DFT results

## orthorhombic Fe-Pt-Pd-Ni compound FePtPd6Ni8 in #65
PBEsol results
density of states within about 0.4 eV of the Fermi energy: 1.298 states/eV per atom
near-EF spin polarization: -49.13 %
arithmetic mean of the Voigt and Reuss shear moduli: 89.13 GPa
Young's modulus E in the Hill approximation: 235.1 GPa
maximum phonon frequency at Γ (simulation cell): 279.4 cm-1
highest spin moment of any atom: 3.073 μB

## tetragonal Ti-Cu-Pt-Al compound Ti4Cu3PtAl8 in #139
PBEsol results
V/N: 14.5 A^3/atom